[PBEsol] fluorite-type PtAl2 (space group Fm-3m): density of states N(E) averaged over approximately E_F ± 0.4 eV = 0.398 states/eV per atom
[SCAN+rVV10] SnGe5P6 (space group Cm, no. 8), P = 6 GPa: density of states N(E) averaged over approximately E_F ± 0.4 eV = 0.091 states/eV per atom
[HSE06] MgLaNi2Ga2 (space group C2/m, no. 12): density of states N(E) averaged over approximately E_F ± 0.4 eV = 0.463 states/eV per atom
[HSE06] BaCaNi2Ru2Ge4 (space group C222): density of states N(E) averaged over approximately E_F ± 0.4 eV = 0.282 states/eV per atom, highest zone-center phonon frequency of the computed cell = 286.1 cm-1, ΔE_mix vs. I-4m2 CaNiRuGe2 and I-4m2 BaNiRuGe2 = 41.40 meV/atom